Calculated properties

Formula; Space group; Case; Theory; Elastic strain energy [meV per atom]; σ_uniaxial (tensile > 0) [GPa]
Hf3ZrO8; P-42m; -3% uniaxial strain along [001], other dimensions held; PET-OMat-S+D3(BJ) (machine-learned potential); 10.08; -10.28